Computed values

Crystal	Space group	Theory	Remark	Electron band mass [mₑ]
In2AlP2As	I-4m2	MN15-L	-	0.14
MgCdZnTeO6	R3	r²SCAN	-	0.29
TlGaAl3As5	Imm2	PBEsol	-	0.05
Be4CdZn3Se8	P3m1	PBEsol	-	0.16
CsLiMgS2	I-4m2	PBEsol	-	0.46
GaAlTe2	Pnma	r²SCAN	-	0.40
ZnBe4SSe4	I-4m2	r²SCAN	-	0.42
ScInAl2N4	R-3m	LDA	-	0.48
BaSrTe2	R3m	MGGAC	-	0.55
CuAgZnSiS4	I-4	HSE06	-	0.24
Cs2KInBr2Cl2	P2/m	r²SCAN	-	0.70
BaCaZnBiAs	Cmc21	mBEEF	doubtful: the gap is so narrow that the bands may be inverted	0.11
Pb3MgSe4	P4/mmm	r²SCAN	-	0.16
BaSbO3	R-3	LAK	-	0.31
Ba4AlGa3O10	Fmm2	r²SCAN	-	0.25
CsRb2AuF4	Imm2	PBEsol	-	0.76